Simulation summary

compound  case  method  remark  electronic energy of the singlet relative to the triplet [eV]
gaseous WCl5(NMe3)⁻  triplet, anion of: pentachloro(trimethylamine)tungsten  ωB97M-V//ωB97X-D3(BJ)  the singlet is spin-contaminated, so the true gap is probably about twice this  0.34
gaseous VCl3(NiPr2)⁻  triplet, anion of: trichloro(diisopropylamido)vanadium  B2GP-PLYP-D3(BJ)//ωB97X-D3(BJ)  the singlet is spin-contaminated, so the true gap is probably about twice this  0.56